Calculated properties

Within LAK on r2SCAN geometries, an O atom (bonded to 2 In, 1 Ga and 1 Zn; 3.67 Å from the defect) at interstitial H (charge +1; as a hydroxyl; nearest metals Zn at 2.3 Å, In at 2.5 Å, Zn at 2.6 Å, Ga at 2.6 Å and Zn at 2.8 Å) in amorphous InGaZnO4 (remark: such values missed their lab check; a learned potential made the glass) is found to have a ¹⁷O NMR quadrupolar coupling parameter C_Q of 3.24 MHz.